Computed values

r2SCAN ΔSCF on r2SCAN+rVV10 geometries predicts that an S atom (in FS; bonded to F, and to 2 Ru of the surface) of reacted SF4 (split into FS (on Ru), F (on Al) and 2 × F (on Al and Ru)) on bare, unpassivated (110) RuAl (at a coverage of 1.00/nm²) (remark: its lab check passed, but had no case like this; other products may be lower) has a S 2p3/2 BE (vs. E_F, one-point calibration to experiment) of 163.00 eV.
rev-vdW-DF2 gives solid Mn(C14H23)2 (C14H23 has SMILES CC(C)c1cc(C(C)C)c(C(C)C)[cH-]1) (molecular crystal, space group P-1, Z = 1 in the primitive cell) a D_calc of 1.210 g/cm³.
DFT-r2SCAN predicts that tungsten incorporated on the aluminum sublattice (WAl) in wurtzite AlN (P63mc) (remark: this charge state isn't settled) has a net atomic charge of W from Bader analysis, defect charge state 0 of 1.54 e.
DFT-HSE06 gives ruthenium at an interstitial site (Ru_i) in alpha-Al2O3 (net spin moment: 1 μB for charge +3, 0 μB for charge +2, metastable defect configuration for charge +2) (remark: such values missed their lab check) a Franck–Condon energy E_FC in final charge state +3, from the ground-state geometry of initial charge state +2 of 1.07 eV, an electron–phonon coupling strength (Huang–Rhys factor) in charge state +3, from the geometry of charge state +2 of 13, an accepting-mode phonon energy ħΩ for charge state +3, along the +3/+2 configuration coordinate of 76 meV, a Franck–Condon energy E_FC in final charge state +2, from the ground-state geometry of initial charge state +3 of 1.09 eV, an electron–phonon coupling strength (Huang–Rhys factor) in charge state +2, from the geometry of charge state +3 of 13 and an accepting-mode phonon energy ħΩ for charge state +2, along the +3/+2 configuration coordinate of 77 meV.
r2SCAN molecular dynamics predicts that a PKA on the O sublattice of HfO2 (monoclinic baddeleyite structure, axes a < b < c, β = 99°, bonded to 3 Hf, 192-atom cell at 0 K, kicked along [0.79 -1 0.68], 33° from pointing at a bonded neighbour, on a line that passes 1.0 Å from the O atom 2.6 Å ahead, one trajectory after a recoil of 29.7 eV) has a potential energy relative to the perfect crystal at 28.05 fs of 17.35 eV, a potential energy relative to the perfect crystal at 41.64 fs of 19.78 eV, a potential energy relative to the perfect crystal at 62.87 fs of 17.47 eV, a potential energy relative to the perfect crystal at 93.45 fs of 17.70 eV, a potential energy relative to the perfect crystal at 139.97 fs of 17.63 eV and a potential energy relative to the perfect crystal at 209.62 fs of 15.27 eV.
r2SCAN on HSE06 geometries gives a vacant gallium site (VGa) in beta-Ga2O3 (charge +2, spin 3/2, on the Ga site with 4 O at a mean 1.84 Å, about C1 symmetry, nucleus: Ga with 4 O at 1.83 to 1.87 Å, 6.17 Å from the atom with the most spin, mean of 2 alike) (remark: a lower, rearranged state exists; the state is in doubt; the ground state is unsure; the isotropic part lacks core polarization; in a test radical the isotropic part was over 25% off the all-electron value) a Fermi contact term for ⁶⁹Ga of -16.9 MHz and a ⁶⁹Ga anisotropic hyperfine parameter b (A∥ = a + 2b) of 0.41 MHz.
DFT-r2SCAN predicts that an H atom (neighbours Ga at 1.64 Å (which has 3 O), Ga at 1.83 Å (4 O); nearest O at 2.60 and 2.64 Å) at an O vacancy holding one H (charge 0; as H on metal; the missing O was bonded to 1 In and 2 Ga; nearest metals Ga at 1.9 Å, Ga at 1.9 Å, Zn at 3.0 Å, Ga at 3.1 Å and Ga at 3.2 Å) in amorphous indium gallium zinc oxide with an atomic ratio of In:Ga:Zn = 1:2:1 (remark: a learned potential made the glass; this form is never the stable one in HSE06) has a s-orbital spin population in the atom's PAW sphere of 0.002 electrons.
RPBE on rescaled PBEsol geometries gives an unsupported Ø 0.59 nm nanowire with [100] axial orientation, made of Co (Fm-3m) (9-atom repeat unit) (remark: not checked against measurements) a formation energy per atom relative to the parent bulk crystal at 0 K of 1.136 eV per atom and a surface excess energy based on nominal area at 0 K of 2.44 J m⁻².
rev-vdW-DF2 predicts that the reaction Ni(iPr-amd)2* → Ni(iPr-amd)* + iPr-amd* on Si-terminated NiSi2(111) (iPr-amd: N,N'-diisopropylacetamidinate) (remark: this method missed its lab check; the path may rise further; only an estimate, as no saddle converged) has an activation barrier relative to the adsorbed reactant of 1.77 eV and an E_TS relative to the gas-phase reactant of -1.37 eV.
HSE06 on r2SCAN geometries predicts that an In atom (neighbours O at 2.08, 2.14, 2.21 and 2.29 Å; nearest metal Zn at 2.81 Å; 1.78 Å from the defect) with the most spin in its sphere at an O vacancy (charge +1; the missing O was bonded to 1 In, 1 Ga and 1 Zn; nearest metals In at 1.8 Å, Ga at 2.2 Å, Zn at 2.2 Å, Zn at 2.8 Å and Ga at 3.0 Å) in a-InGaZnO4 model prepared by cooling at 3 K/ps (remark: not checked against measurements; a learned potential made the glass; it may ionize in a larger cell; this method's Ga and In couplings were 30 to 70% too small in two measured radicals; the isotropic part lacks core polarization; this form is never the stable one in HSE06) has an a_iso(¹¹⁵In) of 3432 MHz, a smallest-magnitude eigenvalue of the In-115 hyperfine matrix of 3378 MHz, a ¹¹⁵In hyperfine interaction along the principal axis of second-strongest coupling of 3382 MHz and an A_max(¹¹⁵In) (hyperfine principal value of largest magnitude) of 3538 MHz.
r2SCAN+rVV10//rev-vdW-DF2 gives surface-bound C2 on silicon-terminated NbSi2(10-12) (remark: the same calculation in rev-vdW-DF2 missed its lab check) a formation energy referenced to gas-phase CH4 and H2 of 3.63 eV.
r2SCAN ΔSCF on HSE06 geometries predicts that an O atom (bonded to 2 Si at 1.62 to 1.69 Å and 1 Hf at 2.40 Å; 2.5 Å from the defect's centre; 0.8 Å into the amorphous SiO2 from the interface) at an O vacancy with added F (charge +1; 0.1 Å into the amorphous HfO2 from the interface) in a stack of amorphous HfO2/amorphous SiO2 heterostructure (remark: atoms' shifts narrowly missed their lab check; one small model of the interface; includes this model's interface dipole) has an E_B − ⟨E_B⟩ for O 1s (average taken inside the amorphous HfO2 without the defect) of 3.05 eV.
rev-vdW-DF2 gives CH3O(a) → HCHO(a) + H(a) on the Mo(110) facet (remark: this method missed its lab check) an activation barrier relative to the adsorbed reactant of 0.88 eV.
r2SCAN-D4//PBE0-D3(BJ) gives the gas-phase reaction SeH(OMe) → Se + MeOH (remark: not checked against measurements; the products need a change of spin) a single-step enthalpy barrier at 298 K of 157.7 kJ mol⁻¹.
PBE0-D3(BJ)//ωB97X-D3(BJ) predicts that formation of a rearranged NbH4⁺ ion via e⁻ + NbH5 → NbH4⁺ + H + 2e⁻ in the gas phase (remark: not checked against measurements) has a thermochemical reaction threshold ΔE(0 K) of 9.88 eV.
transition-state theory on rev-vdW-DF2//r2SCAN+rVV10 predicts that the reaction Ru(C6H6)(chd·H)* + H2 → Ru(chd·H)(H2)* + C6H6 (with further changes of bonds) on methylated amorphous SiO2 (a model of SiOCH), with 2.8 Si-CH3 and 1.4 OH per nm², carrying the product of O-H* + Ru(C6H6)(chd) → O-Ru(C6H6)(chd·H)* (1.45 nm² slab cell, gas phase at 10 Pa) (remark: not checked against measurements; one patch of a glass that a learned potential made; other bonds change too; the slab may have a lower form) has an Arrhenius-form activation energy for release of the gaseous product from the surface at 250 °C of 0.34 eV and a log10 of the desorption rate constant of the gaseous product in s⁻¹ at 250 °C of 12.5.